{"compound": "GaPd₁₂La₃", "space_group": "P4/mmm, No. 123", "method": "r2SCAN", "unscreened Drude plasma frequency ħω_p [eV]": 3.19, "smallest eigenvalue of the unscreened plasma frequency tensor [eV]": 2.50, "lowest bulk plasmon energy [eV]": 10.05, "fraction of incident sunlight absorbed by an opaque specimen [%]": 51, "visible transmittance T_vis at a film thickness of 10 nm [%]": 20, "spectral extent of optical hyperbolicity [eV]": 0.00}
{"compound": "Al₃Ni₂Lu", "space_group": "P6/mmm, No. 191", "method": "r2SCAN", "unscreened Drude plasma frequency ħω_p [eV]": 4.27, "smallest eigenvalue of the unscreened plasma frequency tensor [eV]": 3.87, "lowest bulk plasmon energy [eV]": 16.06, "Q_LSP (−ε′/ε″) at 633 nm": 0.07, "fraction of incident sunlight absorbed by an opaque specimen [%]": 39, "visible transmittance T_vis at a film thickness of 10 nm [%]": 32}